BaSrBiCl (space group P4/mmm)
functional: PET-OMat-S (machine-learned potential)
mean atomic volume: 39.2 Å³/atom

CdHg2S3 (space group Cmc21)
functional: r2SCAN+D3(BJ)-ATM+SOC
remark: doubtful: it includes the strain energy of another functional's geometry
formation energy: -0.47 eV/atom

AgGa2 (space group P4/mmm), neutral Ag vacancy (V_{Ag}), 24-atom supercell, Ga-rich conditions
functional: DFT-LDA
remark: doubtful: it includes the strain energy of another functional's geometry
formation enthalpy: 0.78 eV

2H-niobium disulphide
functional: rVV10
formation energy: -1.16 eV/atom
measured: NbS2 (phase not stated): formation enthalpy -356 kJ/mol (298.15 K)

antimony(III) selenide (space group Pnma), two-dimensional crystal, 1 ML
functional: DFT-LDA
calculated VBM–CBM gap: 0.77 eV
measured: bulk Sb2Se3 (Pnma): band gap 1.2 eV (300 K)

elemental silicon, neutral H interstitial defect (H_{i}), 32-atom simulation cell, with respect to the elemental phases
functional: GGA-PBE
formation enthalpy: 1.50 eV

Cd2Zn2S3Te (space group P3m1), (11-20) surface, 8.1 Å film
functional: PBEsol+D3
E_vac − E_VBM: 5.47 eV

Ge7C (space group Cm), (010) surface, film 5.7 angstroms in thickness
functional: PBE+D3
electron work function: 4.84 eV

TaSnS2 (space group P63/mmc), neutral Ta vacancy (V_{Ta}), 32-atom simulation cell, with respect to the elemental phases
functional: GGA-PBEsol
formation enthalpy: 5.03 eV

SrCu2O3 (space group Pmmn)
functional: GGA-PBE
DOS within ~0.4 eV of EF: 0.315 states/eV per atom

CoB (space group Pnma), Fe substituting for Co, 25% Fe
functional: GGA-PBE
DOS within ~0.4 eV of EF: 0.545 states/eV per atom
spin polarisation near the Fermi level: -31.39 %
M_tot per cell: 0.901 μB
maximum local spin moment: 0.905 μB

Li3Ga2 (space group R-3m), (0001) surface, film 4.6 angstroms in thickness
functional: DFT-LDA
DOS within ~0.2 eV of EF: 0.531 states/eV per atom

cobalt(II,III) sulfide (space group I41/amd), Fe replacing Co (Fe_{Co}) (6-fold site), 1 out of 12
functional: GGA-PBEsol
remark: doubtful: the cells may differ in a second way, such as a distortion that only some of them made, so their differences needn't come from the stated change
energy of substitution: 0.15 eV

silicon(IV) sulfide (space group Pa-3), (001) surface, film 5.7 angstroms in thickness
functional: HSE
remark: doubtful: the cells may differ in a second way, such as a distortion that only some of them made, so their differences needn't come from the stated change
electron affinity: 4.91 eV

ordered Hf0.75Zr0.25Se2 (space group P2/m), P replacing Se (P_{Se}) (site 2 of 4), 1 out of 16
functional: r2SCAN+D3(BJ)
lattice parameter a: 6.120 angstrom
unit-cell edge length b: 3.744 angstrom
c-axis length: 12.96 angstrom
average bond length at the dopant site (3 nearest neighbors): 2.525 angstrom
relative variation of the volume per atom: -1.899 %

zirconium(IV) selenide (space group Pca21)
functional: SevenNet-l3i5 (machine-learned potential)
mean atomic volume: 23.6 Å³/atom